{"compound": "α-HGaO2(010)", "system": "t_film = 7.4 Å", "method": "HSE", "calculated band gap [eV]": 4.37, "measured": "HGaO2 (α, orthorhombic, Pnma): optical gap 5.27 eV (direct allowed, sol-gel film on quartz annealed at 300 C, UV-VIS absorption)"}
{"compound": "Zr3PdPtNiAl3", "space_group": "P-6, hexagonal", "method": "MS0", "calculated band gap [eV]": 0.00}
{"compound": "Ta4BP", "space_group": "I422", "method": "GGA-PBEsol", "calculated band gap [eV]": 0.00}
{"compound": "NiAg2Zn5", "space_group": "I4/mmm", "system": "(100) surface, 4.0 Å film", "method": "HSE", "calculated band gap [eV]": 0.00}
{"compound": "VTiSi4(110)", "space_group": "F222, orthorhombic", "system": "t_film = 6.0 Å", "method": "rMS-RPBEl", "calculated band gap [eV]": 0.00}
{"compound": "FrCsKNbO4", "space_group": "I-4, tetragonal", "method": "DD-RSH-CAM", "calculated band gap [eV]": 7.08}
{"compound": "anatase-type TaNO", "method": "HSE", "calculated band gap [eV]": 2.64, "measured": "TaNO (phase not stated): band gap 2.4 eV (approximate)"}
{"compound": "ZnAlPS", "space_group": "R3m", "system": "(11-20) surface, 5.7 Å film", "method": "GGA-PBEsol", "calculated band gap [eV]": 1.15}
{"compound": "Mg8AuAl2", "space_group": "Immm, orthorhombic", "method": "HSE", "calculated band gap [eV]": 0.00}
{"compound": "orthorhombic-I hafnia(010)", "system": "t_film = 10.0 Å", "method": "HSE", "calculated band gap [eV]": 5.39, "measured": "bulk HfO2 (amorphous): band gap 5.7 eV (electron energy loss spectroscopy)"}
{"compound": "SrMg5Sn2O", "space_group": "Cm, monoclinic", "method": "r²SCAN", "calculated band gap [eV]": 0.00}
{"compound": "MnCuPt8Pd6", "space_group": "Cmmm", "method": "PBEsol+DMFT", "calculated band gap [eV]": 0.00}
{"compound": "ScZrN2(11-20)", "space_group": "R-3m, rhombohedral", "system": "t_film = 9.6 Å", "method": "HSE", "calculated band gap [eV]": 0.00}
{"compound": "Ca3Ga2Ge2(010)", "space_group": "Immm, orthorhombic", "system": "t_film = 6.7 Å", "method": "HSE", "calculated band gap [eV]": 0.00}
{"compound": "RuPt2Au", "space_group": "R-3m, rhombohedral", "method": "GGA-PBEsol", "calculated band gap [eV]": 0.00}
{"compound": "LiLaAu2Zn2", "space_group": "C2/m, monoclinic", "method": "r²SCAN", "calculated band gap [eV]": 0.00}